r2SCAN meta-GGA predicts that Sc2Ru3Ga5 (No. 15) has a number of electrons in occupied 4p states per Ga atom of 2.1 and a normalized first moment of the occupied Ga 4p projected density of states about E_F of -3.40 eV.
r2SCAN+rVV10 predicts that C8H8EuNO9 (No. 2) has a number of electrons in occupied 2p states per N atom of 2.6, a VBM-referenced center of mass of the occupied N 2p partial DOS of -7.05 eV, a number of electrons in occupied 1s states per H atom of 0.5, a VBM-referenced center of mass of the occupied H 1s partial DOS of -6.32 eV, a number of electrons in occupied 5d states per Eu atom of 1.1 and a VBM-referenced center of mass of the occupied Eu 5d partial DOS of -4.17 eV.
r2SCAN meta-GGA predicts that recoil-free γ-ray resonance absorption by iridium-193 in Mg3IrIn (No. 11) has an Ir IS vs. Ir metal of 0.03 mm/s.
r2SCAN meta-GGA gives Y2TiCo2 (No. 71) a Fermi-level DOS projected onto Y 4d orbitals (per eV per Y atom) of 0.61, a Fermi-level DOS projected onto Ti 3d orbitals (per eV per Ti atom) of 0.72 and a Fermi-level DOS projected onto Co 3d orbitals (per eV per Co atom) of 0.48.
r2SCAN meta-GGA gives LaYMg2Au4 (No. 166) a formation energy from the elements of -0.79 eV per atom.
r2SCAN meta-GGA gives LiRhSnO4 (Imma) an energy separation between the two highest valence bands of 0.02 eV.
r2SCAN meta-GGA predicts that YAu4In (P4/mmm) has a density of states at the Fermi energy including spin-orbit interaction of 0.36 per eV per atom.
r2SCAN meta-GGA predicts that Sc3O (No. 167) has a NN Sc–O separation of 2.25 Å.
r2SCAN meta-GGA gives Ta4NiP (P4/mcc) a bare Drude plasma energy of 3.18 eV, a minimum unscreened ħω_p over polarizations of 2.64 eV, an energy of the lowest plasmon mode of 21.09 eV, a solar-weighted absorptance of an optically thick sample of 41 %, a luminous transmittance of a 10 nm thick film of 16 % and a bandwidth of hyperbolic dispersion of 0.00 eV.
r2SCAN meta-GGA gives MnRh2Cu (P4/mmm) an average interband ε₂ between 800 and 2500 nm of 46.
r2SCAN+rVV10 predicts that Sr4PbTe5 (No. 139) has a K/G of 1.65, a v_l of 3.56 km/s, a v_t of 2.06 km/s, a mean sound velocity v_m of 2.29 km/s, a Debye temperature (Θ_D) of 205 K and a κ_min of 0.39 W/m-K.
r2SCAN meta-GGA gives VRh2 (No. 62) a bare Drude plasma energy of 3.04 eV, a minimum unscreened ħω_p over polarizations of 2.76 eV, an energy of the lowest plasmon mode of 10.43 eV, a solar-weighted absorptance of an optically thick sample of 36 %, a luminous transmittance of a 10 nm thick film of 8 % and a bandwidth of hyperbolic dispersion of 0.00 eV.
r2SCAN+U shifted to the HSE06 gap predicts that MnCr2O4 (No. 62) has a long-wavelength refractive index of 2.20, an optical permittivity ε_opt of 4.84, a n at 589 nm of 2.26, an optical birefringence (λ → ∞) of 0.058, a refractive-index anisotropy at 589 nm of 0.065 and a reciprocal dispersive power of 28.
r2SCAN meta-GGA predicts that LaPtGa3 (No. 119) has a bare Drude plasma energy of 4.94 eV, a minimum unscreened ħω_p over polarizations of 4.89 eV, an energy of the lowest plasmon mode of 13.79 eV, a solar-weighted absorptance of an optically thick sample of 42 %, a luminous transmittance of a 10 nm thick film of 22 % and a bandwidth of hyperbolic dispersion of 0.00 eV.
r2SCAN shifted to the HSE06 gap gives Ag2Cu(NO3)4 (P-1) a direct optical absorption onset E_onset at 1 μm⁻¹ of 3.50 eV, a calculated absorption onset relative to the band gap of 0.15 eV, a direct optical absorption onset E_onset at 10 μm⁻¹ of 3.63 eV, a direct optical absorption coefficient α at λ = 589 nm of 0.00 per μm and an ideal solar cell efficiency for a 0.5 μm thick absorber with direct absorption only of 1.2 %.
r2SCAN meta-GGA predicts that Zr13Ti2 (No. 2) has a NN Zr–Ti separation of 2.82 Å and a nearest-neighbour spacing d(Zr–Zr) of 2.89 Å.
r2SCAN meta-GGA gives La2RuAgZn (No. 11) a mean Bader charge on lanthanum atoms of 1.21 e, a mean Bader charge on ruthenium atoms of -1.29 e, a mean Bader charge on silver atoms of -0.98 e and a mean Bader charge on zinc atoms of -0.15 e.
r2SCAN meta-GGA predicts that IrF4 (Fdd2) has a depth of the opposite-spin VBM below the overall VBM of 0.28 eV and an absolute difference between majority- and minority-spin CBM energies of 1.67 eV.
r2SCAN meta-GGA predicts that ordered Hf0.5Ti0.5Mn (No. 225) has an Im ε_inter at ħω = 3 eV of 13 and an Im ε_inter at ħω = 5 eV of 12.
r2SCAN+rVV10 gives CsBiGeTe3 (No. 11) an effective mass of electrons along the crystallographic b axis of 0.12 m0, a conduction-band effective mass at 2° from the a axis of 0.85 m0 and an electron effective mass along a direction 2° from the reciprocal axis c* of 7.4 m0.
r2SCAN meta-GGA predicts that TiRhIrZn (F-43m) has an average Bader volume of Ti of 8.7 Å³, an average Bader volume of Rh of 16.8 Å³, an average Bader volume of Ir of 19.9 Å³ and an average Bader volume of Zn of 10.5 Å³.
r2SCAN+rVV10 gives Cs2AgInAt6 (Fm-3m) an optical absorption per unit volume of a small spherical particle in water between 400 and 700 nm of 5.7 μm²/μm³ and an optical absorption per unit volume of a small spherical particle in water between 700 and 1350 nm of 5.9 μm²/μm³.
r2SCAN meta-GGA gives BaMg2Ru2O7 (No. 139) an EFG tensor eigenvalue V_zz for Ba of -5.58 ×10²¹ V/m², a Ba quadrupolar asymmetry parameter η_Q of 0.00, a Ba NQCC (absolute value) of 31.8 MHz, a highest pure quadrupole resonance frequency of barium of 15.9 MHz, an EFG tensor eigenvalue V_zz for Mg of 1.17 ×10²¹ V/m² and a Mg quadrupolar asymmetry parameter η_Q of 0.00.
r2SCAN meta-GGA gives K4PbPu3O12 (No. 229) an n-type DOS effective mass of 6.2 m0, a N_C (300 K) of 3.9e+20 cm^-3, an energy separation to the next conduction band of the same spin of 0.00 eV, an energy of the opposite-spin conduction band minimum above the CBM of 1.11 eV, a m_h of 1.4 m0 and a hole DOS effective mass of 1.2 m0.
r2SCAN+rVV10 predicts that NaLuCl4 (No. 60) has a number of electrons in occupied 5d states per Lu atom of 1.7, a number of electrons in occupied 4f states per Lu atom of 14, a VBM-referenced center of mass of the occupied Lu 4f partial DOS of -2.64 eV, a number of electrons in occupied 3p states per Cl atom of 5.5 and a VBM-referenced center of mass of the occupied Cl 3p partial DOS of -1.31 eV.
r2SCAN meta-GGA gives Li2BeF4 (R-3) a number of electrons in occupied 2p states per F atom of 5.7 and a VBM-referenced center of mass of the occupied F 2p partial DOS of -1.38 eV.
r2SCAN meta-GGA gives Rb5AuPoO2 (P4/mmm) a r2SCAN band gap without spin-orbit coupling of 1.37 eV.
r2SCAN+U predicts that Ba2ZnFe2F14 (Pc) has an average Bader volume of Ba of 23.0 Å³, an average Bader volume of Zn of 8.2 Å³, an average Bader volume of Fe of 6.9 Å³ and an average Bader volume of F of 13.7 Å³.
r2SCAN meta-GGA gives Rb4MoF10 (No. 8) an average volume per atom of 19.3 A^3/atom.
r2SCAN meta-GGA predicts that Gd4Zr3O12 (No. 1) has a G-modulus of 75.1 GPa, a Young's modulus E of 196 GPa, a Poisson ratio (ν) of 0.31, a density ρ of 7.10 g cm⁻³, a bulk modulus under hydrostatic loading of 168 GPa and an A_U of 0.27.
r2SCAN meta-GGA gives PuCo2Si2 (I4/mmm) a number of electrons in occupied 3p states per Si atom of 2.7 and a normalized first moment of the occupied Si 3p projected density of states about E_F of -3.54 eV.
r2SCAN+rVV10 shifted to the HSE06 gap gives CsBeScSe3 (No. 63) a calculated absorption onset relative to the band gap of 0.07 eV, a direct optical absorption onset E_onset at 10 μm⁻¹ of 3.14 eV, a direct optical absorption coefficient α at λ = 589 nm of 0.00 per μm and an ideal solar cell efficiency for a 0.5 μm thick absorber with direct absorption only of 10.3 %.